Relaxed structures from a DFT study of a free-standing 1.05 nm diameter [100] nanowire of Al3Hf (I4/mmm); D022 structure, 20 atoms per repeat

They can include metastable forms, forms that only their symmetry keeps from distorting, and reference structures, such as a clean host or a free molecule. Many lattices were held, and may come from another functional.

A wire (15 Al and 5 Hf atoms), relaxed in PBEsol:
20
Lattice="3.919 0 0 0 21.3 0 0 -10.65 18.4463" pbc="T F F"
Al 0 5.325 5.707
Hf 1.959 3.374 5.987
Hf 1.959 7.277 5.987
Al 0 1.375 6.513
Al 0 9.275 6.513
Al 0 3.494 8.143
Al 1.959 5.325 8.104
Al 0 7.156 8.143
Al 1.959 1.422 8.211
Al 1.959 9.228 8.211
Hf 0 1.393 10.242
Hf 0 9.257 10.242
Al 1.959 3.373 10.252
Al 1.959 7.278 10.252
Hf 0 5.324 10.355
Al 1.959 1.434 12.235
Al 1.959 9.216 12.235
Al 0 3.311 12.375
Al 1.959 5.325 12.381
Al 0 7.339 12.375

A wire (15 Al and 5 Hf atoms), relaxed in r2SCAN:
20
Lattice="3.919 0 0 0 21.3 0 0 -10.65 18.4463" pbc="T F F"
Al 0 5.325 5.734
Hf 1.959 3.361 5.966
Hf 1.959 7.29 5.966
Al 0 1.371 6.552
Al 0 9.279 6.552
Al 0 3.49 8.139
Al 1.959 5.325 8.098
Al 0 7.16 8.139
Al 1.959 1.437 8.215
Al 1.959 9.213 8.215
Hf 0 1.372 10.244
Al 1.959 3.369 10.248
Al 1.959 7.281 10.248
Hf 0 9.278 10.244
Hf 0 5.325 10.351
Al 1.959 1.443 12.239
Al 1.959 9.207 12.239
Al 0 3.3 12.357
Al 1.959 5.325 12.36
Al 0 7.35 12.357
